Calculated properties

According to optB88-vdW, GeNiPtSi (P2_1/m) ([001], [010] shear strain component = +6.75%) has a density of states within about 0.2 eV of the Fermi level of 0.372 states/eV per atom.
At the PET-MAD-S 1.6 (machine-learned potential) level, Hf2Se3Te (P-3m1) (P-3m1 order with 12% unlike pairs) (remark: doubtful: it includes the strain energy of another functional's geometry) shows an energy relative to the P3m1 order with 25% unlike pairs of 0.013 meV/atom.
At the DFT (PBEsol) level, diamond (carbon) (remark: without LO-TO splitting) shows a highest zone-center phonon of 1309 cm⁻¹. In the lab, it shows a highest zone-centre phonon of 1332 cm⁻¹ (diamond, single crystal, Raman).
At the PET-MAD-S 1.6 (machine-learned potential) level, SnSiGe2 (P3m1) shows a volume of 25 Å³ per atom.
At the r2SCAN meta-GGA level, SiSn2 (Imma) (under uniaxial strain of -0.5% in the [010] direction) shows a density of states within about 0.2 eV of the Fermi level of 0.060 states/eV per atom, an energy relative to the unstrained cell of 0.213 meV/atom and a uniaxial stress, positive in tension of -0.435 GPa.
According to rSCAN, Fe6CoPdNi2 (P4mm) (remark: doubtful: it includes the strain energy of another functional's geometry) has a formation energy of -0.1 eV per atom.
At the PET-OMat-S (machine-learned potential) level, GeSiN2O (P21) (+0.75% biaxial strain in the (100) plane) shows an energy relative to the unstrained cell of 1.064 meV/atom and a mean in-plane stress, positive in tension of 1.694 GPa.
According to DFT (PBEsol), ordered Hf0.5Zr0.25Ti0.25O2 (Pmm2) has a formation energy of -3.4 eV per atom.